Computed values

When an isolated sheet of InSbSeTe2 (space group R3m, #160) (2-layer) is calculated with PBEsol+D3(BJ) (remark: doubtful), the WF is 4.41 eV.
We ran PBEsol on the (110) surface of TiCrN2 (space group P4/mmm) (6.2 Å film) and found that its DOS within ~0.2 eV of E_F is 0.508 states/eV per atom, its near-E_F spin polarization is 42.60 % and its max. atomic spin moment m_s is 2.350 μ_B.
We ran PBEsol+D3(BJ) on the (11-20) surface plane of AlBAs2 (space group R3m, #160) (13.0-Å-thick slab) and found that its conduction band minimum below the vacuum level is 4.46 eV.
When Al4GeO8 (space group C2/m, #12) is calculated with SevenNet-l3i5 (machine-learned potential), the formation energy from the elements is -2.70 eV atom⁻¹.
When a Pb dopant on an Ag site in AgInS2 (AIS) (space group Fdd2, #43) (biaxial ε_∥ = -1% on (110), doping level 1/8) is calculated with r2SCAN, the computed maximum bandgap in the neighbourhood of the Fermi energy is 1.018 eV and the computed E_LUMO − E_HOMO is 0.000 eV. When undoped AgInS2 (orthorhombic) is measured, the band gap is 1.98 eV (bulk value).
We ran SCAN on FeB4 (space group Pnnm) and found that its DOS within ~0.2 eV of E_F is 0.273 states/eV per atom.
When the (100) surface plane of GaAl2Sb2As (space group Imm2, #44) (6.4-Å-thick slab) is calculated with HSE06@PBE, the IP is 5.34 eV.
We ran SevenNet-0 (machine-learned potential) on a Ge dopant on a Si site (next to 3 Co, 1 Ni and 1 Si) in hafnium cobalt nickel silicide HfCoNiSi2 (space group C2/m, #12) (substitution level 1/12) and found that its energy of substitution is 0.74 eV.
When Ge substituting for N (next to 2 In and 4 Sc) in ScInN2 (space group P4/mmm) (1 in 16) is calculated with MACE-MPA-0 (machine-learned potential), the energy of substitution is 4.87 eV.
We ran vdW-DF-cx on the neutral H interstitial in ordered NbS1.5Te0.5 (space group Pmn21, #31) (supercell of 24 atoms) and found that its DOS within ~0.4 eV of E_F is 0.590 states/eV per atom.
We ran PBEsol on the (10-11) surface plane of ε-titanium(II) oxide (9.5-Å-thick slab) and found that its DOS within ~0.2 eV of E_F is 0.456 states/eV per atom.
We ran PBE+D3(BJ) on an isolated sheet of Li3AuH4O4 (space group Cm, #8) (2-layer) and found that its thickness between the outermost atoms is 9.704 Å and its average spacing between neighboring layers is 5.372 Å.
We ran PBE on the copper indium aluminum oxide Cu2InAlO4 (space group P-3m1, #164) and found that its computed minimum direct band gap is 1.213 eV.
When the (001) surface plane of MnSe (manganese(II) selenide) (space group Fm-3m, #225) (7.9-Å-thick slab) is calculated with PBEsol (remark: not the ground state), the magnetic moment per atom is 2.32 μ_B/atom.
When the cobalt copper telluride CoCuTe4 (space group P21/c, #14) is calculated with PBEsol, the unit cell dimension a is 6.408 Å, the length of lattice vector b is 6.324 Å, the cell length c is 6.319 Å, the mass per unit volume is 8.211 g cm⁻³, the mean NN distance is 2.554 Å and the conventional-cell β is 91.72 degrees.
We ran LDA on Zr substituting for Nb in TaNbW2 (space group P2/m) (25% Zr) and found that its DOS within ~0.4 eV of E_F is 0.784 states/eV per atom.